Calculated properties

Pb3Cd2S5 [I4/mmm] (+0.75% equibiaxial strain in (100)) was studied in HISS+SOC, where its electron effective mass equals 0.22 m_e.
AuFeClBr3 [P1] was studied in DFT (PBEsol), where its formation energy equals -0.4 eV/atom.
Within rev-vdW-DF2, TiIrCuAl5 [P3m1] is found to have a calculated band gap of 0.0 eV.
Within DFT (PBEsol), Fe3Si4 [C2/m] (spins ferromagnetic) is found to have a volume of 12 Å³/atom.